First-principles data

crystal  symmetry  system  method  share of the heat-carrying phonons' scattering that is by four-phonon collisions at 300 K by the Boltzmann equation in r2SCAN [%]  free path beyond which half of the heat is carried at 300 K by the Boltzmann equation in r2SCAN [nm]
Se8V4Zn  F-43m, no. 216  temperature: 300  DFT (r2SCAN)  2.8  156.4